DFT results

Compound & Case & Functional & Remark & Result \\
\hline
polar orthorhombic HfO₂ with Ce substituting for 6.25% of the cations & (001) film at +2% biaxial strain, one quasi-random Hf30Ce2O64 cell & HSE06 on r2SCAN+rVV10 geometries & not checked against measurements & calculated energy gap (counting any defect levels) 3.86 eV \\
the gas-phase dissociative ionization e⁻ + W(CO)2(N2) → W(CO)(N2) + CO⁺ + 2 e⁻ & - & B2GP-PLYP-D3(BJ)//ωB97X-D3(BJ) & not checked against measurements; a ground state's spin is unsure & minimum energy thermochemically required for the reaction at 0 K 17.35 eV \\
amorphous HfO₂ with 6.7×10¹⁴ OH/cm² & reaction O-H* + WCl5 → O-WCl4* + HCl, 1.19 nm² cell & ωB97M-V//r2SCAN+rVV10 & not checked against measurements; one patch of a glass that a learned potential made; other bonds change too & reaction energy from the separated reactants to the adsorbed products -2.31 eV; energy of the separated products relative to the separated reactants -1.82 eV; desorption energy of the gaseous by-product 0.49 eV \\
a free-standing (100) film of 6 cation layers cut from antipolar orthorhombic (Pbca) Hf0.5Zr0.5O2 & indexed on a 10.0 × 5.2 × 5.1 Å cell, Hf and Zr in alternate planes, with 1 H2O taken up on each face per 27 Å² cell & PBEsol on r2SCAN+rVV10 geometries & the same calculation in r2SCAN+rVV10 missed its lab check & surface energy per unit area (mean of both faces, relative to the crystal and free H2O at 0 K) 0.73 J m-2; [E(slab + n H₂O) − E(bare slab) − n E(H₂O)]/n -1.823 eV \\